Calculated properties

| Crystal | Symmetry | System | Functional | Result |
|---|---|---|---|---|
| Pd4Al3Ga | #229 | - | MS-PBEl | density of states within about 0.4 eV of the Fermi energy 0.307 states/eV per atom; PdAl–PdGa mixing energy (Pm-3m endmembers as reference) 0.165 meV atom⁻¹ |
| AgPd | #123 | SL with (m, n) = (3, 3) | GGA-PBEsol | density of states within about 0.4 eV of the Fermi energy 0.903 states/eV per atom; ħω_p (directional average) 5.386 eV; intraband plasma frequency ω_p (E ∥ ab) 5.739 eV; Drude plasma energy ħω_p along the c axis 4.599 eV; bulk resistivity × MFP, directional mean 9.240 10⁻¹⁶ Ω m²; ρλ perpendicular to the c-axis 7.737 10⁻¹⁶ Ω m² |
| Zr8Co2NiPd | P422 | - | r2SCAN meta-GGA | density of states within about 0.4 eV of the Fermi energy 1.156 states/eV per atom |
| Zr2Nb | #63 | - | GGA-PBEsol | density of states within about 0.4 eV of the Fermi energy 1.446 states/eV per atom; ħω_p (directional average) 4.790 eV; bulk resistivity × MFP, directional mean 8.070 10⁻¹⁶ Ω m² |